First-principles data

YAl₅ (P6₃22) / r2SCAN meta-GGA / resistivity times mean free path along worst axis 26.3 ×10⁻¹⁶ Ω m²
Sr2NiIn2Sn4 (I4/mmm) / r2SCAN meta-GGA / resistivity times mean free path along worst axis 25.1 ×10⁻¹⁶ Ω m²
Hf₆In₂N (P3̄m1) / r2SCAN meta-GGA / resistivity times mean free path along worst axis 27.4 ×10⁻¹⁶ Ω m² / spin polarisation of current -43 %
Sc₄ZrGa₅ (P4/mmm) / r2SCAN meta-GGA / resistivity times mean free path along worst axis 28.4 ×10⁻¹⁶ Ω m²
Ni₅SnAs (P4/mmm) / r2SCAN meta-GGA / resistivity times mean free path along worst axis 12.5 ×10⁻¹⁶ Ω m²
V₇Al (Cmmm) / r2SCAN meta-GGA / resistivity times mean free path along worst axis 16.1 ×10⁻¹⁶ Ω m² / spin polarisation of current 15 %
RuZn₂ (I4₁/amd) / r2SCAN meta-GGA / resistivity times mean free path along worst axis 57.4 ×10⁻¹⁶ Ω m² / spin polarisation of current 70 %
TlVF2 (R-3m) / r²SCAN+U+rVV10 / resistivity times mean free path along worst axis 728 ×10⁻¹⁶ Ω m²
ordered Li₂BaGe₀.₅Si₀.₅ (Pmm2) / r2SCAN meta-GGA / resistivity times mean free path along worst axis 296 ×10⁻¹⁶ Ω m²
ordered Hf₀.₁₂₅Zr₀.₈₇₅ (Immm) / r2SCAN meta-GGA / resistivity times mean free path along worst axis 19.1 ×10⁻¹⁶ Ω m²
PtAgAu₂ (P4/mmm) / r2SCAN meta-GGA / resistivity times mean free path along worst axis 12.3 ×10⁻¹⁶ Ω m²
Mg₃MnRh₃ (R3̄m) / r2SCAN meta-GGA / resistivity times mean free path along worst axis 16.2 ×10⁻¹⁶ Ω m²